Calculated properties

Task: estimate the GGA-PBEsol result for CsLi₂Cl₂I (P2₁/m) (remark: without LO-TO splitting).
Answer: highest phonon wavenumber at q = 0 (without LO–TO splitting) 479 cm⁻¹

Q: What does r2SCAN meta-GGA give for CdNbIr₂ (P4/mmm) (remark: without LO-TO splitting)?
A: The highest phonon wavenumber at q = 0 (without LO–TO splitting) is 225 cm⁻¹.

Q: What does GGA-PBEsol give for FrLi3S2 (P-3m1) (remark: without LO-TO splitting)?
A: The highest phonon wavenumber at q = 0 (without LO–TO splitting) is 661 cm⁻¹.

Q: What does PET-OMat-S (machine-learned potential) give for ZrIr₂Zn (P4/mmm) ((110) biaxial strain, ε = -0.75%) (remark: without LO-TO splitting)?
A: The highest phonon wavenumber at q = 0 (without LO–TO splitting) is 216 cm⁻¹.

Task: estimate the GGA-PBEsol result for CoIn (Pm-3m) (at the lattice parameters of RhIn) (remark: without LO-TO splitting).
Answer: highest phonon wavenumber at q = 0 (without LO–TO splitting) 159 cm⁻¹

Task: estimate the SevenNet-0 (machine-learned potential) result for Li2Ga (Cmcm) (remark: without LO-TO splitting).
Answer: highest phonon wavenumber at q = 0 (without LO–TO splitting) 344 cm⁻¹

Task: estimate the PET-MAD-S 1.6 (machine-learned potential) result for Sn₄SSe₂Te (P4mm) (remark: without LO-TO splitting).
Answer: highest phonon wavenumber at q = 0 (without LO–TO splitting) 223 cm⁻¹

Q: What does PET-OMAD-S+D3(BJ) (machine-learned potential) give for CsKNa₂Te₂ (P-3m1) (remark: without LO-TO splitting)?
A: The highest phonon wavenumber at q = 0 (without LO–TO splitting) is 186 cm⁻¹.

Q: What does HSE12 give for Mg₂Zr₂Al (I4/mmm) (remark: without LO-TO splitting)?
A: The highest phonon wavenumber at q = 0 (without LO–TO splitting) is 316 cm⁻¹.

Task: estimate the SevenNet-0 (machine-learned potential) result for RhNiAg4 (Pmmm) (on the lattice of RhPdAg4) (remark: without LO-TO splitting).
Answer: highest phonon wavenumber at q = 0 (without LO–TO splitting) 168 cm⁻¹

Task: estimate the GGA-PBEsol result for Cu₂HgSnS₂Te₂ (Fmm2) (remark: without LO-TO splitting).
Answer: highest phonon wavenumber at q = 0 (without LO–TO splitting) 283 cm⁻¹

Task: estimate the r2SCAN meta-GGA result for CaRhNiPb₂ (I-4m2) (remark: without LO-TO splitting).
Answer: highest phonon wavenumber at q = 0 (without LO–TO splitting) 192 cm⁻¹

Q: What does PET-MAD-S 1.6 (machine-learned potential) give for InPbSb (P6₃mc) (remark: without LO-TO splitting)?
A: The highest phonon wavenumber at q = 0 (without LO–TO splitting) is 122 cm⁻¹.

Q: What does GGA-PBEsol give for SrAgPt2Sn (I-4m2) (remark: without LO-TO splitting)?
A: The highest phonon wavenumber at q = 0 (without LO–TO splitting) is 162 cm⁻¹.

Task: estimate the HSE06 hybrid DFT result for Hf4CN (Cmmm) (remark: without LO-TO splitting).
Answer: highest phonon wavenumber at q = 0 (without LO–TO splitting) 649 cm⁻¹

Task: estimate the GGA-PBEsol result for Cr₂MoVN₄ (P3m1) ((0001) biaxial strain, ε = +1.6%) (remark: without LO-TO splitting).
Answer: highest phonon wavenumber at q = 0 (without LO–TO splitting) 627 cm⁻¹

Q: What does PET-OMAD-S (machine-learned potential) give for Pb₇S₅Se₂ (R-3m) (remark: without LO-TO splitting)?
A: The highest phonon wavenumber at q = 0 (without LO–TO splitting) is 216 cm⁻¹.

Q: What does r2SCAN meta-GGA give for Al₃BN₂As₂ (P3m1) (remark: without LO-TO splitting)?
A: The highest phonon wavenumber at q = 0 (without LO–TO splitting) is 872 cm⁻¹.

Task: estimate the r2SCAN meta-GGA result for In₂Al₂P₃As (R3m) ((0001) biaxial strain, ε = +3%) (remark: without LO-TO splitting).
Answer: highest phonon wavenumber at q = 0 (without LO–TO splitting) 433 cm⁻¹

Task: estimate the r2SCAN meta-GGA result for Mg3AsBr3 (Pm) (remark: without LO-TO splitting).
Answer: highest phonon wavenumber at q = 0 (without LO–TO splitting) 360 cm⁻¹

Task: estimate the DFT-LDA result for Sc₂ZrIn (P4/mmm) (remark: without LO-TO splitting).
Answer: highest phonon wavenumber at q = 0 (without LO–TO splitting) 218 cm⁻¹

Q: What does PET-OMat-S (machine-learned potential) give for In3GaN2As2 (Cmm2) (remark: without LO-TO splitting)?
A: The highest phonon wavenumber at q = 0 (without LO–TO splitting) is 427 cm⁻¹.

Task: estimate the WC result for SrAuSn (P63/mmc) (remark: doubtful: it relaxed to a cell whose proportions differ from the given one's by over 8%; without LO-TO splitting).
Answer: highest phonon wavenumber at q = 0 (without LO–TO splitting) 163 cm⁻¹

Q: What does BLYP give for PdTl2Cl6 (Fm-3m) (remark: without LO-TO splitting)?
A: The highest phonon wavenumber at q = 0 (without LO–TO splitting) is 304 cm⁻¹.